{"compound": "PtRuTi4", "space_group": "P4/mmm", "method": "r²SCAN", "E_form [eV/atom]": -0.7}
{"compound": "Pt3Zr", "space_group": "I4/mmm", "method": "MS2", "electronic DOS in a window of about ±0.2 eV centered on the Fermi energy [states/eV per atom]": 0.435, "average Fermi velocity [10⁵ m/s]": 4.289}
{"compound": "V2TiC2", "space_group": "R-3m", "method": "r²SCAN", "electronic DOS in a window of about ±0.2 eV centered on the Fermi energy [states/eV per atom]": 0.329}
{"compound": "Bi2TlS4Cl", "space_group": "C2/m", "system": "at 1.5 GPa", "method": "WC", "computed E_g (direct) [eV]": 1.349}
{"compound": "Co3MoB2", "space_group": "P6/mmm", "system": "constrained to the NbCo3B2 lattice", "method": "HSE06", "remark": "doubtful", "net spin moment [μB/atom]": 0.7}
{"compound": "CaMg5Se6", "space_group": "C2/m", "system": "+0.8% biaxial strain in the (100) plane", "method": "r²SCAN", "directional harmonic mean hole mass ⟨1/m_h*⟩⁻¹ [m_0]": 0.441, "energy difference ΔE with respect to the unstrained lattice [meV per atom]": 1.100, "mean in-plane stress (negative in compression) [GPa]": 1.058}
{"compound": "CoLaSb2", "space_group": "P4/nmm", "method": "GGA-PBEsol", "computed band-gap energy [eV]": 0.0}
{"compound": "Nb2Co3Zn2", "space_group": "R-3m", "system": "spins ferromagnetic", "method": "GGA-PBEsol", "R(589 nm) [%]": 51.10, "n at 589 nm": 3.987, "optical constant k at λ = 589 nm": 2.782, "n at 193 nm": 1.099, "optical constant k at λ = 193 nm": 2.420}
{"compound": "Nb3C", "space_group": "Cmcm", "method": "GGA-PBEsol", "R(589 nm) [%]": 55.12, "n at 589 nm": 3.637, "optical constant k at λ = 589 nm": 3.304, "n at 193 nm": 1.698, "optical constant k at λ = 193 nm": 2.758}
{"compound": "In5BAs6", "space_group": "Pm", "method": "r2SCAN+rVV10", "remark": "doubtful: it includes the strain energy of another functional's geometry", "E_form [eV/atom]": -0.2}
{"compound": "Ni2Se", "space_group": "Cmcm", "system": "+2% uniaxial strain along [001], other dimensions held", "method": "r2SCAN+rVV10", "electronic DOS in a window of about ±0.2 eV centered on the Fermi energy [states/eV per atom]": 1.048, "energy difference ΔE with respect to the unstrained lattice [meV per atom]": 2.154, "uniaxial stress (tension positive) [GPa]": 2.250}
{"compound": "Rb3SiTe3", "space_group": "C2/m", "method": "HSE06", "computed E_g (direct) [eV]": 2.862}
{"compound": "Hf2SnO", "space_group": "Fdd2", "system": "at 8 GPa", "method": "r²SCAN", "mean atomic volume [Å3/atom]": 17}
{"compound": "Ni2AgCu2", "space_group": "I4mm", "method": "r²SCAN", "mean atomic volume [Å3/atom]": 12}
{"compound": "ordered HfS1.5Te0.5", "space_group": "C2/m", "method": "MS0", "remark": "doubtful: it includes the strain energy of another functional's geometry", "E_form [eV/atom]": -1.4}
{"compound": "ordered Ta0.25Nb0.75As0.5P0.5", "space_group": "C2", "system": "+4.5% (001) biaxial strain", "method": "LDA", "electronic DOS in a window of about ±0.2 eV centered on the Fermi energy [states/eV per atom]": 0.213}